DFT results

Within PET-OMAD-S (machine-learned potential), AlB₂Ga₂P₅ (R3m) (R3m-type order, 36% pairs of dissimilar atoms) is found to have a volume of 16.5 Å3/atom.

Within DD-RSH-CAM, C₁₈H₁₀Cl₂O₂Se₂ (P-1) is found to have a theoretical energy band gap of 2.75 eV.

GdGe₂MnRu (I-4m2) was studied in r2SCAN, where its mean density of states in a window of roughly ±0.2 eV centred on E_F equals 0.280 states/eV per atom, its spin polarization near the Fermi level equals -36.24 % and its largest on-site spin moment equals 6.887 Bohr magnetons.

Within PBEsol, Co₂Ga₃Mn (P4/mmm) (pressurized to 12 GPa) is found to have a cell parameter a of 2.736 angstrom, a unit-cell edge length c of 8.979 angstrom, a theoretical density of 9.439 g/cm^3, an average distance from each atom to its closest neighbor of 2.430 angstrom, a minimum first-shell coordination distance d_min of Ga of 2.412 angstrom and a longest Ga bond length in the first coordination shell of 2.892 angstrom.